Simulation summary

O atom occupying a grain-boundary interstice in hcp Ru, asymmetric 86° boundary, (8 -9 1 5)/(4 -3 -1 -15), MLIP stability rank 3/143 (rank 1 most stable), solute coverage 0.97 atoms/nm² by RPBE (remark: not checked against measurements) → ΔE_seg (reference: solute at its most stable site in bulk Ru, negative = favourable) -1.96 eV